ωB97M-V/SMD//B3LYP-D4 run on reaction of the HF2⁻ anion with WO2(OH)–OWO2OH (model compound for WO3) that cleaves the W–O linkage in water, microsolvated by 2 extra waters, 1 mol/L etchant, metal binds the entering ligand first (remark: this method missed its lab check; rough, as its top isn't a saddle; the metal has fewer neighbors than in many solids, so may react far more easily than its film; the metal may hold too few waters; ωB97M-V's barriers on metals are below measured ones; forms with a further bridge, which can be much lower, were left out) finished: Gibbs energy of activation at 25 °C taken as the largest increase from the reactants or any preceding minimum = 38.2 kJ mol⁻¹, log10 of the pseudo-first-order Eyring rate constant per bond in s⁻¹ at 25 °C and 1 mol/L etchant = 6.1
HSE06 run on α-Al2O3, defect pair of Ca substituting for Al and Zr substituting for Al, charge +1, spin 1/2, about C1 symmetry, nucleus: Al with 6 O at 1.79 to 2.19 Å, 2.19 Å from the atom with the most spin (remark: the isotropic part lacks core polarization) finished: ²⁷Al isotropic hyperfine coupling constant = -22.6 MHz, ²⁷Al dipolar hyperfine coupling b (A_∥ = a_iso + 2b) = 0.48 MHz
r²SCAN+rVV10 on r²SCAN geometries run on extra Ag atom in amorphous sp²-bonded BN, Fermi level at the middle of the band gap (remark: not checked against measurements; the glass is a bond-switching model; the cell was lower at charge 0, which isn't counted) finished: stable charge state q = 1 e
PBEsol ΔSCF on HSE06 geometries run on Al2O3-on-Al0.25Ga0.75N heterostructure with (0001) substrate orientation, O atom (bonded to 3 Al at 1.79 to 1.83 Å; 3.2 Å from the defect's centre; 2.9 Å into the amorphous Al2O3 from the interface at the Ga face (0001) of Al0.25Ga0.75N) at a Ga dangling bond (backed by three N) with added F (charge 0; 0.2 Å into the Al0.25Ga0.75N from the interface at the Ga face (0001) of Al0.25Ga0.75N) in a stack (remark: atoms' shifts narrowly missed their lab check; one small model of the interface; the glass has partly ordered) finished: O 1s binding energy shift relative to the average inside the defect-free amorphous Al2O3 = 0.01 eV, initial-state term of the O 1s XPS chemical shift, measured from the mean peak position within the amorphous Al2O3 layer of the model without the defect = -0.14 eV, core-hole relaxation contribution to the O 1s chemical shift vs. the defect-free a-Al2O3 interior average = 0.15 eV
optB88-vdW//rev-vdW-DF2 run on reaction Cu(hfac)2(g) + [AlI3]2(g) + 21/2 H2(g) → CuAl(s) + Al(hfac)I2(g) + CH3CCH(g) + C2H4(g) + 2 H2O(g) + 6 HF(g) + 4 HI(g), hfac: hexafluoroacetylacetonate (remark: this method missed its lab check, putting depositions too far uphill) finished: reaction energy (electronic) = -0.79 eV, reaction free energy at 200 °C with each gas at 1 bar = -2.73 eV, reaction free energy at 300 °C with each gas at 1 bar = -3.34 eV, reaction free energy at 400 °C with each gas at 1 bar = -3.91 eV
RPBE//r²SCAN+rVV10 run on monoclinic HfO2(-111) hydroxylated to 2.3 terminal OH/nm² and 2.3 bridging OH/nm², reaction OH* + NH3 → NH2* + H2O (surface group's replacement), simulation cell of area 1.31 nm² (remark: not checked against measurements; no saddle was found; the barrier may be largely the molecule's release from another site) finished: activation energy E_a measured from the adsorbed state = 1.50 eV
RPBE + transition-state theory with a kT/h prefactor run on an O vacancy near the interface of monoclinic HfO2(001) on amorphous SiO2, 2.2 Å into the amorphous SiO2 from interface 1, total charge 0, reaction: among the atoms of Si-Si + HCl, a step that breaks Si-Si and Cl-H and forms Hf-Cl, Hf-O, Si-Cl, Si-O and Si-H (remark: one path at one site in one model; a more direct path may be much lower; HSE06 and r2SCAN have different tops; r2SCAN's zero-point terms may not suit the hybrids; not checked against measurements) finished: log10 of the zero-point-energy-corrected forward reaction frequency in Hz (s⁻¹) at 125 °C = -8.0, log10 of the zero-point-energy-corrected forward reaction frequency in Hz (s⁻¹) at 400 °C = 0.8, log10 of the reverse-reaction rate per second with zero-point vibrational energy correction, 125 °C = -22.3, log10 of the reverse-reaction rate per second with zero-point vibrational energy correction, 400 °C = -7.7
BEEF-vdW on rescaled rev-vdW-DF2 geometries run on Al-terminated Al3Ti(110) with one Al atom in the surface plane replaced by Ir (remark: the same calculation in rev-vdW-DF2 missed its lab check on pure metals) finished: Ir-for-Al substitution energy vs. solid iridium and aluminum = -0.21 eV, ΔE_seg (this site minus the equivalent site at 5.4 Å depth) = 0.20 eV
PBEsol run on clean Ge(001)-2×1, band of the wag of SiH2 bonded to Ge and Si (mixed with the twist of SiH2 bonded to Ge and Si; rock of SiH3 bonded to Si; one mode per cell) at the reacting site after the step Si2H6(g) → Si2H5* + H* (at neighbouring atoms of two dimers in one row (bare Ge and bare Ge)), 2.6 nm² cell (remark: the product may have lower forms) finished: wave number (harmonic) = 624 cm-1
PBEsol (partly with r²SCAN force constants) + T-matrix run on Al1 N1, O interstitial, charge state +1, 1 unpaired electron (remark: not checked against measurements; the defect's scattering is probably a little low; a charged defect's resonance can depend on the cell's size; leaves out scattering by the defect's spin or reorientation) finished: lowest resonant phonon-scattering frequency, sharp or broad, from the scattering phase shifts = 5.0 THz
PBEsol (partly with r²SCAN force constants) + T-matrix and Boltzmann transport run on zinc blende Ge0.5Si0.5 (space group F-43m), Pt interstitial, ordered cell, neutral defect density 1e20 cm⁻³ (remark: the same calculation in r2SCAN missed its lab check; from a small supercell, whose images affect the defect strongly; the real, disordered material conducts heat much less well; rough, as an atom is too loosely held to be harmonic) finished: average phonon-defect scattering rate at 0.5 THz = 0.14 ns⁻¹, average phonon-defect scattering rate at 1 THz = 5.0 ns⁻¹, average phonon-defect scattering rate at 1.5 THz = 77 ns⁻¹, average phonon-defect scattering rate at 2 THz = 140 ns⁻¹, average phonon-defect scattering rate at 3 THz = 99 ns⁻¹, average phonon-defect scattering rate at 4 THz = 110 ns⁻¹
r2SCAN run on a-InGaZnO (In:Ga:Zn = 2:1:2), O atom (bonded to 2 In and 1 Zn; 3.13 Å from the defect) at an O vacancy (charge 0; the missing O was bonded to 2 In and 2 Ga; nearest metals In at 1.9 Å, Ga at 2.1 Å, Ga at 2.2 Å, In at 2.4 Å and Zn at 2.9 Å) (remark: such values missed their lab check; a learned potential made the glass; it may ionize in a larger cell) finished: NQCC C_Q for ¹⁷O = -4.57 MHz, electric field gradient asymmetry parameter = 0.68
B3LYP-D4/C-PCM with no outer waters run on Sc(C3H3O4)(H2O)5²⁺ (aq), pentagonal bipyramidal, singlet, ligand bound by 2 carboxyl O, protonated at carboxyl O; ligand, in any protonation state: malonate finished: distance from the most positive H to its bonded O atom = 0.972 Å, ZPE correction = 498.6 kJ mol⁻¹, ligancy of Sc = 7
HSE06 on r²SCAN geometries run on a-InGaZnO (In:Ga:Zn = 2:1:1), In atom (bonded to 6 O; 3.12 Å from the defect) at interstitial H (charge +1; as a hydroxyl; nearest metals In at 2.5 Å, In at 2.5 Å, Ga at 2.5 Å, Ga at 2.5 Å and In at 2.9 Å) (remark: such values missed their lab check, which had only other elements; a learned potential made the glass) finished: nuclear quadrupole interaction constant C_Q(¹¹⁵In) = -192 MHz
r²SCAN on HSE06 geometries run on Ga1 N1, Ru substituting for Ga, charge 0, spin 1/2, about Cs symmetry, nucleus: N with 3 Ga at 1.91 to 1.95 Å and 1 Ru at 2.03 Å, 2.03 Å from the atom with the most spin, mean of 2 alike finished: ¹⁴N quadrupole coupling constant e²qQ/h = -0.57 MHz, spin density integrated over the atom's Voronoi cell = 0.072 electrons
PBEsol run on Nb (space group Im-3m), Ir solute substituting for Nb at the edge dislocation with Burgers vector 1/2⟨111⟩, dislocation with b = 1/2⟨111⟩ lying along ⟨112⟩ in the (110) slip plane, defect–image distance 8.0 Å along the line (remark: the same calculation in r2SCAN missed its lab check in other metals) finished: binding energy to the dislocation (positive = attractive) = 0.04 eV